Calculated properties

Si3H8* → SiH3SiH2* + SiH3* on TaSi2(10-12) with Si termination and a CH3 precoverage of 7.9 per nm² (supercell area of 1.53 nm²) was studied in RPBE//rev-vdW-DF2 (remark: the layer has a lower arrangement that the search missed; the surface itself rearranges; counts from the reactant's rearranged layer; the top may be too high, as its layer is in a higher form than the reactant's; any barrier to entering the layer is left out; further bonds break past the saddle), where its transition-state level on the energy profile, with the gas-phase reactant as zero equals 2.52 eV.
Within r2SCAN+rVV10//rev-vdW-DF2, the reaction Mo(N(CH3)2)4* → Mo(CH3NCH2)(N(CH3)2)3* + H* on Mo(110) precovered with 9.1 CO per nm² (1.75 nm² cell) (remark: the same calculation in rev-vdW-DF2 missed its lab check on clean surfaces' barriers; any barrier to entering the layer is left out) is found to have a transition-state level on the energy profile, with the gas-phase reactant as zero of -2.69 eV.
the reaction SiCl4* → SiCl3* + Cl* on Ni/Si-terminated NiSi(111) precovered with 7.8 Ni per nm² (1.16 nm² cell) was studied in RPBE//rev-vdW-DF2 (remark: DFT didn't follow the whole path), where its transition-state level on the energy profile, with the gas-phase reactant as zero equals 0.32 eV.
Within RPBE//rev-vdW-DF2, the surface reaction SiH2I2* → SiH2I* + I* over MnP-structured RhSi(011), Si-terminated, axes b < a < c, with a preadsorbed Cl density of 8.8 per nm² (supercell area of 1.58 nm²) (remark: a lower path may have been missed; any barrier to entering the layer is left out) is found to have a transition-state level on the energy profile, with the gas-phase reactant as zero of 2.40 eV.
the reaction Ru(dmpd)2* → Ru(CH3C(CH2)CHC(CH2)CH2)(dmpd)* + H* on Ru(10-15) precovered with 5.9 CO per nm² (1.69 nm² cell, dmpd: 2,4-dimethylpentadienyl) was studied in RPBE//rev-vdW-DF2 (remark: any barrier to entering the layer is left out), where its transition-state level on the energy profile, with the gas-phase reactant as zero equals 1.83 eV.
Within RPBE//rev-vdW-DF2, the reaction Si2Cl6* → 2 SiCl3* on Ni-terminated δ-Ni2Si(100) (axes b < a < c) precovered with 13.4 Si per nm² (1.05 nm² cell) (remark: a lower path, on which other bonds change too, may exist; only an estimate, as no saddle converged) is found to have a transition-state level on the energy profile, with the gas-phase reactant as zero of 1.92 eV.
the reaction SiH3N(CH3)2* → N(CH3)2* + SiH3* on Si-terminated IrSi(011) (axes b < a < c) precovered with 19.1 Ir per nm² (1.57 nm² cell) was studied in rev-vdW-DF2 (remark: this method missed its lab check on clean surfaces' barriers; only an estimate, as no saddle converged; a reactant or product has no intact minimum; further bonds break past the saddle), where its transition-state level on the energy profile, with the gas-phase reactant as zero equals -1.53 eV.
the reaction H2O2* → 2 OH* on Rh(111) precovered with 1.9 (MeCp) per nm² (supercell area of 1.57 nm²) was studied in optB88-vdW//rev-vdW-DF2 (remark: the same calculation in rev-vdW-DF2 missed its lab check on clean surfaces' barriers; any barrier to entering the layer is left out), where its transition-state level on the energy profile, with the gas-phase reactant as zero equals -0.74 eV.
Within rev-vdW-DF2, SiHCl3* → SiHCl2* + Cl* on Si-terminated tetragonal WSi2(112) with 8.0 Cl/nm² preadsorbed (supercell area of 1.24 nm²) (remark: this method missed its lab check on clean surfaces' barriers; the layer has a lower arrangement that the search missed; the surface itself rearranges; counts from the reactant's rearranged layer; the top may be too high, as its layer is in a higher form than the reactant's; may include a further rebuilding of the surface) is found to have a transition-state level on the energy profile, with the gas-phase reactant as zero of 3.28 eV and a transition-state energy relative to that on the clean surface, both referenced to the gas phase of 3.15 eV.
Within RPBE//rev-vdW-DF2, the reaction Ir(MeCp)(chd)* → Ir(cyclo[CH2CHCHCHCHCH])(MeCp)* + H* on Ir(211) precovered with 1.6 (MeCp) per nm² (1.82 nm² cell, chd: 1,3-cyclohexadiene) is found to have a transition-state level on the energy profile, with the gas-phase reactant as zero of 2.27 eV.
the surface step Al(CH3)3(ads) → Al(CH3)2(ads) + CH3(ads) on Al/Rh-terminated RhAl(110) with a preadsorbed F coverage of 11.9 nm⁻² (supercell area of 1.01 nm²) was studied in RPBE//rev-vdW-DF2 (remark: the layer has a lower arrangement that the search missed; the saddle has no imaginary mode on a rigid slab; the surface itself rearranges; counts from the reactant's rearranged layer; may include a further rebuilding of the surface), where its transition-state level on the energy profile, with the gas-phase reactant as zero equals -0.25 eV.
the SiH3Cl* → SiH3* + Cl* reaction on CO-precovered (6.2 CO/nm²) RuSi(110) of CsCl type with Ru/Si termination (supercell area of 0.97 nm²) was studied in optB88-vdW//rev-vdW-DF2 (remark: the same calculation in rev-vdW-DF2 missed its lab check on clean surfaces' barriers), where its transition-state level on the energy profile, with the gas-phase reactant as zero equals -0.11 eV and its transition-state energy relative to that on the clean surface, both referenced to the gas phase equals 0.56 eV.
Within optB88-vdW//rev-vdW-DF2, MoBr4* → MoBr3* + Br* on the Si-terminated tetragonal MoSi2(112) surface with 4.0 N(CH3)2/nm² preadsorbed (supercell area of 1.24 nm²) (remark: the same calculation in rev-vdW-DF2 missed its lab check on clean surfaces' barriers; the surface itself rearranges; the layer rearranges into a higher form than its reference, and a lower one may exist; the path may rise further; only an estimate, as no saddle converged) is found to have a transition-state level on the energy profile, with the gas-phase reactant as zero of 0.46 eV.
the reaction Ni(EtCp)2* → Ni(EtCp)* + (EtCp)* on Al/Ni-terminated NiAl(110) precovered with 11.0 H per nm² (supercell area of 1.64 nm²) was studied in RPBE//rev-vdW-DF2 (remark: any barrier to entering the layer is left out), where its transition-state level on the energy profile, with the gas-phase reactant as zero equals 1.60 eV.
Within RPBE//rev-vdW-DF2, the dissociation of adsorbed SiH3N(CH3)2 into adsorbed SiH2N(CH3)2 and H on the F-covered, Si-terminated NbSi2(10-12) surface (16.3 F nm⁻²) (supercell area of 1.53 nm²) (remark: the layer has a lower arrangement that the search missed; the surface itself rearranges; the layer rearranges into a higher form than its reference, and a lower one may exist; may include a further rebuilding of the surface) is found to have a transition-state level on the energy profile, with the gas-phase reactant as zero of 1.39 eV.
Within rev-vdW-DF2, TaBr5(ads) → TaBr4(ads) + Br(ads) on Al-terminated Al3Ta(110) at an Br precoverage of 7.2 nm⁻² (supercell area of 1.4 nm²) (remark: this method missed its lab check on clean surfaces' barriers; the layer has a lower arrangement that the search missed; the surface itself rearranges; the layer rearranges into a higher form than its reference, and a lower one may exist; may include a further rebuilding of the surface; only an estimate, as no saddle converged) is found to have a transition-state level on the energy profile, with the gas-phase reactant as zero of 0.47 eV.
the elementary step Cu(hfac)(cod)* → Cu(cyclo[CH2CH2CHCHCH2CHCHCH])(hfac)* + H* on θ-CuAl2(001) (Al termination) precovered with 1.6 CH3CH(CH2)CH3/nm² (1.83 nm² cell, cod: 1,5-cyclooctadiene, hfac: hexafluoroacetylacetonate) was studied in r2SCAN+rVV10//rev-vdW-DF2 (remark: the same calculation in rev-vdW-DF2 missed its lab check on clean surfaces' barriers; the layer has a lower arrangement that the search missed), where its transition-state level on the energy profile, with the gas-phase reactant as zero equals -2.06 eV.
Co(CH2CHCH2)(CO)3* → Co(CH2CHCH)(CO)3* + H* on Co/Si-terminated CoSi(100) with 2.6 preadsorbed N(CH3)2 per nm² (supercell area of 1.56 nm²) was studied in r2SCAN+rVV10//rev-vdW-DF2 (remark: the same calculation in rev-vdW-DF2 missed its lab check on clean surfaces' barriers; the slab's lower magnetic state isn't used), where its transition-state level on the energy profile, with the gas-phase reactant as zero equals -1.61 eV and its transition-state energy relative to that on the clean surface, both referenced to the gas phase equals 0.15 eV.
Within RPBE//rev-vdW-DF2, the reaction SiCl4* → SiCl3* + Cl* on Si-terminated Mo3Si(110) precovered with 7.4 Cl per nm² (1.35 nm² cell) (remark: the layer rearranges into a higher form than its reference, and a lower one may exist) is found to have a transition-state level on the energy profile, with the gas-phase reactant as zero of 3.06 eV.
Within r2SCAN+rVV10//rev-vdW-DF2, the surface step IrCl(CO)3(ads) → IrCl(CO)2(ads) + CO(ads) on Al/Ir-terminated IrAl(110) with a preadsorbed Cl coverage of 5.9 nm⁻² (supercell area of 1.02 nm²) (remark: the same calculation in rev-vdW-DF2 missed its lab check on clean surfaces' barriers; the surface itself rearranges; the layer rearranges into a higher form than its reference, and a lower one may exist; further bonds break past the saddle) is found to have a transition-state level on the energy profile, with the gas-phase reactant as zero of -1.93 eV and a transition-state energy relative to that on the clean surface, both referenced to the gas phase of 1.41 eV.
Within rev-vdW-DF2, the reaction Al(C2H5)3* → Al(C2H5)2* + C2H5* on Al-terminated γ-TiAl(110) precovered with 7.3 Br per nm² (supercell area of 1.37 nm²) (remark: this method missed its lab check on clean surfaces' barriers; the layer has a lower arrangement that the search missed; the saddle has no imaginary mode on a rigid slab; the surface itself rearranges; may include a further rebuilding of the surface; any barrier to entering the layer is left out; the saddle is mainly another motion than the bond's breaking) is found to have a transition-state level on the energy profile, with the gas-phase reactant as zero of -0.90 eV.
the reaction Ru(Me-amd)2(CO)2* → Ru(Me-amd)(CO)2* + Me-amd* on Al-terminated RuAl(100) precovered with 2.5 CH3 per nm² (1.61 nm² cell, Me-amd: N,N'-dimethylacetamidinate) was studied in rev-vdW-DF2 (remark: this method missed its lab check on clean surfaces' barriers; the barrier may be far too high, as the path may not begin at the reactant's lowest pose; any barrier to entering the layer is left out; DFT didn't follow the whole path), where its transition-state level on the energy profile, with the gas-phase reactant as zero equals -1.89 eV.
Within optB88-vdW//rev-vdW-DF2, the reaction Ti(N(CH3)2)2Cl2* → Ti(CH3NCH2)(N(CH3)2)Cl2* + H* on Si-terminated C54-TiSi2(111) precovered with 7.3 CH3 per nm² (1.36 nm² cell) (remark: the same calculation in rev-vdW-DF2 missed its lab check on clean surfaces' barriers; the layer has a lower arrangement that the search missed; the surface itself rearranges; counts from the reactant's rearranged layer; may include a further rebuilding of the surface) is found to have a transition-state level on the energy profile, with the gas-phase reactant as zero of 0.92 eV.
the reaction Si3H8* → SiH3SiHSiH3* + H* on Si-terminated NiSi2(111) precovered with 7.8 CO per nm² (1.15 nm² cell) was studied in optB88-vdW//rev-vdW-DF2 (remark: the same calculation in rev-vdW-DF2 missed its lab check on clean surfaces' barriers; the layer has a lower arrangement that the search missed; counts from the reactant's rearranged layer; the top may be too high, as its layer is in a higher form than the reactant's; the layer is metastable), where its transition-state level on the energy profile, with the gas-phase reactant as zero equals -0.21 eV and its transition-state energy relative to that on the clean surface, both referenced to the gas phase equals -0.12 eV.